CHF3 adsorbed on the α-quartz SiO2 (0001) surface (9.7 geminal silanols nm⁻²), coverage 0.70 per nm², intact / rev-vdW-DF2//r2SCAN+rVV10 (remark: the same calculation in r2SCAN+rVV10 missed its lab check) / adsorption energy, defined as E(adsorbate/surface) − E(surface) − E(free adsorbate) -0.20 eV
the reaction 3 RhCl(PF3)2(g) + 11/2 SiH3CH3(g) → Rh3Si4(s) + 6 PF3(g) + 3/2 SiCl2(g) + 33/4 H2(g) + 11/2 CH3(g) / optB88-vdW//rev-vdW-DF2 (remark: this method missed its lab check, putting depositions too far uphill) / electronic energy of reaction 6.34 eV / reaction free energy at 200 °C with each gas at 1 bar -2.82 eV / reaction free energy at 300 °C with each gas at 1 bar -4.45 eV / reaction free energy at 400 °C with each gas at 1 bar -6.09 eV